Formula & Space group & Case & Method & Remark & Result \\
\hline
Ti5Ru4Pd & P4/mmm & - & r2SCAN meta-GGA & - & density of states N(E) averaged over approximately E$_F$ ± 0.4 eV 0.599 states/eV per atom \\
Ti$_5$Si$_3$ & I4/mcm & neutral Ti vacancy (V$_{\mathrm{Ti}}$) (14-fold site), 32 atoms per supercell & DFT (PBEsol) & - & density of states N(E) averaged over approximately E$_F$ ± 0.4 eV 0.993 states/eV per atom \\
epsilon-TaN & P-62m & - & DFT (PBEsol) & - & density of states N(E) averaged over approximately E$_F$ ± 0.4 eV 0.114 states/eV per atom \\
CaPt4Ge2 & P42/mnm & neutral Ge interstitial, 28-atom cell & r2SCAN meta-GGA & - & density of states N(E) averaged over approximately E$_F$ ± 0.4 eV 0.362 states/eV per atom \\
Mg15Bi & P-6m2 & - & v2-sregTM & - & density of states N(E) averaged over approximately E$_F$ ± 0.4 eV 0.437 states/eV per atom \\
Hf$_2$InTe$_4$ & P2/m & Ta dopant on a Hf site (Ta$_{\mathrm{Hf}}$) (site 1 of 2), 1 of 8 replaced & r²SCAN+SOC & - & density of states N(E) averaged over approximately E$_F$ ± 0.4 eV 0.382 states/eV per atom \\
L21 MnCo$_2$Si & - & In dopant on a Co site (In$_{\mathrm{Co}}$), dopant: In, 12.5% & DFT-LDA & - & density of states N(E) averaged over approximately E$_F$ ± 0.4 eV 0.674 states/eV per atom; spin polarization near E$_F$ -22.27 %; total spin magnetic moment of the cell 19.47 μB; largest on-site spin moment 2.931 μB \\
CaNi$_2$Zn$_3$ & P6/mmm & Sn dopant on a Zn site (Sn$_{\mathrm{Zn}}$) (site 1 of 2), dopant: Sn, 11.1% & HSE06 hybrid DFT & - & density of states N(E) averaged over approximately E$_F$ ± 0.4 eV 0.395 states/eV per atom \\
La$_3$Y$_{12}$Sc & P4/mmm & neutral La vacancy (V$_{\mathrm{La}}$) (site 2 of 2), 32 atoms per supercell & HSEsol & - & density of states N(E) averaged over approximately E$_F$ ± 0.4 eV 1.371 states/eV per atom \\
Y4AsSe3 & Pm-3m & - & rMS-RPBEl & - & density of states N(E) averaged over approximately E$_F$ ± 0.4 eV 0.440 states/eV per atom \\
Pd$_5$Ag & P4/mmm & neutral Pd vacancy (V$_{\mathrm{Pd}}$) (site 2 of 3), 54 atoms per supercell & HSE06 hybrid DFT & - & density of states N(E) averaged over approximately E$_F$ ± 0.4 eV 0.975 states/eV per atom \\
δ-Al$_3$Ni$_2$ & P-3m1 & Pt dopant on a Ni site (Pt$_{\mathrm{Ni}}$), 1 of 12 replaced & rSCAN & - & density of states N(E) averaged over approximately E$_F$ ± 0.4 eV 0.268 states/eV per atom \\
Ag$_5$InSn & P4/mmm & neutral Sn vacancy (V$_{\mathrm{Sn}}$), 28 atoms per supercell & r²SCAN+SOC & doubtful & density of states N(E) averaged over approximately E$_F$ ± 0.4 eV 0.350 states/eV per atom \\
BaAu$_4$Bi & F-43m & - & optPBE-vdW & doubtful & density of states N(E) averaged over approximately E$_F$ ± 0.4 eV 0.346 states/eV per atom \\
CaMgAl$_4$ & F-43m & Sr dopant on a Ca site (Sr$_{\mathrm{Ca}}$), 1 of 8 replaced & r2SCAN meta-GGA & doubtful & density of states N(E) averaged over approximately E$_F$ ± 0.4 eV 0.487 states/eV per atom \\
MoP2 & Cmc21 & Se substituting for Mo, 1 in 12 & HISS & - & density of states N(E) averaged over approximately E$_F$ ± 0.4 eV 0.101 states/eV per atom \\
Mg$_3$La$_4$Ag & P4/mmm & neutral La-on-Mg antisite (La$_{\mathrm{Mg}}$) (14-fold site), 32 atoms per supercell & r2SCAN meta-GGA & - & density of states N(E) averaged over approximately E$_F$ ± 0.4 eV 1.003 states/eV per atom \\
La$_2$IrGe$_3$ & Fmmm & Pd dopant on an Ir site (Pd$_{\mathrm{Ir}}$), 1 of 4 replaced & v2-sregTM & - & density of states N(E) averaged over approximately E$_F$ ± 0.4 eV 0.447 states/eV per atom \\
CaNi$_4$AsP$_2$ & P4/mmm & Sb dopant on a P site (Sb$_{\mathrm{P}}$), 1 of 8 replaced & HSE06 hybrid DFT & - & density of states N(E) averaged over approximately E$_F$ ± 0.4 eV 0.338 states/eV per atom \\
Mg$_5$Rh$_4$Pt & P4/mmm & Pd dopant on a Pt site (Pd$_{\mathrm{Pt}}$), 1 of 4 replaced & HSE12 & - & density of states N(E) averaged over approximately E$_F$ ± 0.4 eV 0.295 states/eV per atom \\
Sr2NiCuSb2 & P-6m2 & Co substituting for Ni, 1 in 4 & vdW-DF2 & doubtful & density of states N(E) averaged over approximately E$_F$ ± 0.4 eV 0.476 states/eV per atom \\
Zr$_{15}$TaHg$_{16}$ & I4/mmm & - & HSE06 hybrid DFT & - & density of states N(E) averaged over approximately E$_F$ ± 0.4 eV 0.746 states/eV per atom \\
Pt$_{10}$LiPdAg$_4$ & Cmmm & - & OFR2 & doubtful & density of states N(E) averaged over approximately E$_F$ ± 0.4 eV 0.848 states/eV per atom \\
BaNb$_7$O$_9$ & P4/mmm & Cd dopant on a Nb site (Cd$_{\mathrm{Nb}}$) (site 3 of 3), dopant: Cd, 14.3% & r2SCAN meta-GGA & - & density of states N(E) averaged over approximately E$_F$ ± 0.4 eV 0.290 states/eV per atom \\
La2PdAs2 & P63/mmc & neutral La interstitial, 30-atom cell & optB88-vdW & - & density of states N(E) averaged over approximately E$_F$ ± 0.4 eV 0.324 states/eV per atom \\
MoSi2-type Ti$_2$Pd & - & - & rev-vdW-DF2 & - & density of states N(E) averaged over approximately E$_F$ ± 0.4 eV 0.801 states/eV per atom \\
Ag$_9$Cu$_3$Sn$_4$ & Pm & Sb dopant on a Sn site (Sb$_{\mathrm{Sn}}$) (site 4 of 4), 1 of 8 replaced & SCAN+rVV10 & - & density of states N(E) averaged over approximately E$_F$ ± 0.4 eV 0.271 states/eV per atom \\
ZrPd$_2$Au & I4/mmm & Ag dopant on a Pd site (Ag$_{\mathrm{Pd}}$), 1 of 16 replaced & DFT-LDA & - & density of states N(E) averaged over approximately E$_F$ ± 0.4 eV 0.373 states/eV per atom \\
ScHfRhZn & F-43m & neutral Rh vacancy, 32-atom cell & optB86b-vdW & - & density of states N(E) averaged over approximately E$_F$ ± 0.4 eV 0.765 states/eV per atom \\
YAu$_6$Al & C2/m & neutral Au-on-Y antisite (Au$_{\mathrm{Y}}$), 32 atoms per supercell & GAM & - & density of states N(E) averaged over approximately E$_F$ ± 0.4 eV 0.322 states/eV per atom \\
Ti2Pt2NiCuAl2 & P-4m2 & - & HISS & - & density of states N(E) averaged over approximately E$_F$ ± 0.4 eV 0.366 states/eV per atom \\
VWC$_2$ & P4/mmm & - & rMS-RPBEl & - & density of states N(E) averaged over approximately E$_F$ ± 0.4 eV 0.548 states/eV per atom \\